Computed values

HfZr3O8 [P-4m2, tetragonal], -3% biaxial strain parallel to (001) by PBE (remark: doubtful) → direction-averaged hole mass mh (harmonic mean) 1.206 m_0, strain energy per atom 37.08 meV per atom
herzenbergite (SnS), uniaxial [001] strain of +1%, laterally clamped by rev-vdW-DF2 → direction-averaged hole mass mh (harmonic mean) 0.312 m_0, strain energy per atom 0.243 meV per atom, applied uniaxial stress (σ > 0 for tension) 0.395 GPa; vs experiment: unstrained SnS (orthorhombic, Pnma): hole mass = 0.95 m_e (density-of-states)
Sc3In2N5 [R-3m, rhombohedral], at 2 GPa by PBE → direction-averaged hole mass mh (harmonic mean) 0.406 m_0
LaPb2TaO6 [R3], R3 order with 59% unlike pairs by PBEsol → direction-averaged hole mass mh (harmonic mean) 1.513 m_0, total energy with respect to the R-3 configuration with 73% unlike-atom pairs 17.29 meV per atom